Computed values

HSE06@PBE predicts that a 2D form of monoclinic BiSbSe2Te (P2/m, #10) (2-layer stack) has an electron affinity (EA) of 4.54 eV. PBE+D3 gives a 2D form of monoclinic ordered Sn0.5Ge0.5Se2 (C2/m, #12) (2-layer stack) an electron affinity (EA) of 5.48 eV. RPBE+D3(BJ) predicts that the (11-20) surface plane of trigonal ordered Hg0.5Zn0.5Te (P3m1, #156) (4.4 Å thick) has an electron affinity (EA) of 2.88 eV. DFT (PBEsol) gives the (11-20) surface of HfSiC2 (P3m1) (8.2 Å film) an electron affinity (EA) of 3.23 eV. DFT (PBE) predicts that the (100) surface plane of orthorhombic Mn2HgS3 (Imm2, #44) (4.1 Å thick) has an electron affinity (EA) of 4.40 eV. r2SCAN meta-GGA predicts that the (11-20) surface plane of rhombohedral B2NP (R3m, #160) (5.8 Å thick) has an electron affinity (EA) of 4.08 eV. PBE+D3 predicts that a 2D form of trigonal InGaSSe (P3m1, #156) (1 layer thick) has an electron affinity (EA) of 4.47 eV. PBE0+D3(BJ)-ATM gives the (11-20) surface plane of rhombohedral Li4AgCuSb2 (R3m, #160) (11.5 Å thick) an electron affinity (EA) of 2.86 eV. DFT-LDA gives the (110) surface of zinc-blende CdSe (F-43m) (8.6 Å film) an electron affinity (EA) of 4.67 eV. When CdSe (wurtzite, P63mc) is measured, the electron affinity is 4.95 eV (300 K). PBE+D3(BJ) predicts that a 2D form of orthorhombic ordered SnS1.5Se0.5 (Pmn21, #31) (2-layer stack) (remark: doubtful) has an electron affinity (EA) of 5.14 eV. DFT (PBEsol) gives the (11-20) surface plane of rhombohedral InGa4As4Sb (R3m, #160) (6.2 Å thick) an electron affinity (EA) of 4.75 eV. HSE06 hybrid DFT predicts that the (100) surface plane of rutile-type zirconia (P42/mnm, #136) (9.7 Å thick) has an electron affinity (EA) of 3.00 eV. In experiments on ZrO2 (phase not stated), the electron affinity is 2.4 eV.